Calculated properties

| formula | space group | method | enthalpy of mixing ΔH_mix from the Cc end members Cu2SiSe3 and Cu2SiTe3 [meV/atom] |
|---|---|---|---|
| triclinic Cu4Si2Te3Se3 | P1 | HSE06 | 16.65 |